Within DFT (PBE), Cd₃ZnS₂TeSe (space group Pm) (1/1 superlattice) is found to have a Se–neighbour distance averaged over the 4 closest atoms of 2.633 Å and a Te–neighbour distance averaged over the 4 closest atoms of 2.731 Å.